DFT results

| Formula | Symmetry | Theory | Formation energy per atom [eV atom⁻¹] |
|---|---|---|---|
| Cd2AsI | R-3m | GGA-PBE | -0.23 |